Computed values

rhombohedral Co$_{2}$Ti$_{3}$Nb(PO$_{4}$)$_{6}$ (space group R3)
functional: r2SCAN+U
P–O nearest-neighbor distance: 1.50 angstrom
Ti–O nearest-neighbor distance: 1.89 angstrom
Nb–O nearest-neighbor distance: 1.96 angstrom
Co–O nearest-neighbor distance: 2.18 angstrom

monoclinic Cs$_{3}$Sm$_{2}$TbS$_{6}$ (space group C2/m)
functional: r2SCAN+rVV10
Tb–S nearest-neighbor distance: 2.78 angstrom
Sm–S nearest-neighbor distance: 2.82 angstrom
Cs–S nearest-neighbor distance: 3.46 angstrom

monoclinic Hf$_{3}$Ti$_{4}$Bi$_{2}$ (space group C2/m)
functional: DFT (r2SCAN)
nearest-neighbour Ti–Ti distance: 2.92 angstrom
Hf–Ti nearest-neighbor distance: 2.93 angstrom
Ti–Bi nearest-neighbor distance: 3.00 angstrom

Nd2Te3 (space group Pnma)
functional: r2SCAN+rVV10
Nd–Te nearest-neighbor distance: 3.18 angstrom

CaYPS (space group R3m)
functional: DFT (r2SCAN)
Y–P nearest-neighbor distance: 2.77 angstrom
Y–S nearest-neighbor distance: 2.87 angstrom
Ca–P nearest-neighbor distance: 2.88 angstrom

orthorhombic MgCo$_{4}$B$_{4}$ (space group Cmme)
functional: DFT (r2SCAN)
nearest-neighbour B–B distance: 1.74 angstrom
Co–B nearest-neighbor distance: 1.96 angstrom
Mg–B nearest-neighbor distance: 2.52 angstrom

trigonal TlFeW$_{2}$O$_{8}$ (space group P$\bar{3}$m1)
functional: r2SCAN+U
W–O nearest-neighbor distance: 1.74 angstrom
Fe–O nearest-neighbor distance: 2.00 angstrom
Tl–O nearest-neighbor distance: 2.97 angstrom

Na2MnCl5 (space group Cmcm)
functional: r2SCAN+U+rVV10
Mn–Cl nearest-neighbor distance: 2.27 angstrom
Na–Cl nearest-neighbor distance: 2.70 angstrom

orthorhombic YNi (space group Cmcm)
functional: DFT (r2SCAN)
nearest-neighbour Ni–Ni distance: 2.48 angstrom
Y–Ni nearest-neighbor distance: 2.88 angstrom

orthorhombic Mn (manganese) (space group Cmcm)
functional: DFT (r2SCAN)
nearest-neighbour Mn–Mn distance: 2.62 angstrom

cubic TiNbFeCo (space group F$\bar{4}$3m)
functional: DFT (r2SCAN)
Nb–Fe nearest-neighbor distance: 2.63 angstrom
Ti–Co nearest-neighbor distance: 2.63 angstrom
Ti–Fe nearest-neighbor distance: 2.63 angstrom

tetragonal Cd$_{2}$BiI (space group I$\bar{4}$2d)
functional: r2SCAN+rVV10
Cd–Bi nearest-neighbor distance: 2.80 angstrom
Cd–I nearest-neighbor distance: 3.08 angstrom

RbPdRu2O8 (space group C2/m)
functional: DFT (r2SCAN)
Ru–O nearest-neighbor distance: 1.72 angstrom
Pd–O nearest-neighbor distance: 2.00 angstrom
Rb–O nearest-neighbor distance: 2.93 angstrom

monoclinic InIrSe$_{3}$ (space group C2)
functional: r2SCAN+rVV10
Ir–Se nearest-neighbor distance: 2.45 angstrom
In–Se nearest-neighbor distance: 2.69 angstrom

monoclinic Rb$_{2}$B$_{2}$Se$_{7}$ (space group C2/c)
functional: r2SCAN+rVV10
B–Se nearest-neighbor distance: 2.04 angstrom
Rb–Se nearest-neighbor distance: 3.40 angstrom

tetragonal Pt$_{4}$Cu$_{3}$Al (space group I4/mmm)
functional: DFT (r2SCAN)
Pt–Al nearest-neighbor distance: 2.61 angstrom
Pt–Cu nearest-neighbor distance: 2.61 angstrom